First-principles data

With r2SCAN meta-GGA, we obtain for fluorine at the coincidence-lattice interface of copper (111) with the (0001) face of β-phase Si3N4 (most stable site, solute coverage 1 atom per 0.50 nm², 9:1 coincidence cell, 0° rotation, Si3N4 strained -0.3% and -0.3%) (remark: an idealized interface, with no sites tried inside the Si3N4) a shortest F-Si distance from the solute of 1.62 Å, a shortest F-Cu distance from the solute of 2.15 Å, a Bader charge on the F solute atom of -0.90 e and a Voronoi volume of the F solute of 14.4 Å³.
Calculations on F interstitial at the coincidence-site interface between Si-terminated CoSi2(111) and N-terminated WC-type TaN(0001) (most stable site, solute coverage 1 atom per 0.86 nm², 7:12 coincidence cell, 10.9° rotation, TaN strained -2.2% and -2.2%) with r2SCAN meta-GGA (remark: an idealized interface, with no sites tried inside the TaN; a lower structure may exist; the clean interface may be only metastable) yield a shortest F-Si distance from the solute of 1.77 Å, a Bader charge on the F solute atom of -0.97 e and a Voronoi volume of the F solute of 13.1 Å³.
Calculations on interstitial F segregated to the (112)[1-10] STGB of C11b-structured WSi2 (optimal segregation site, A = 0.82 nm² per solute atom) with r2SCAN meta-GGA yield a shortest F-Si distance from the solute of 1.75 Å, a shortest F-W distance from the solute of 2.12 Å, a Bader charge on the F solute atom of -0.92 e and a Voronoi volume of the F solute of 14.1 Å³.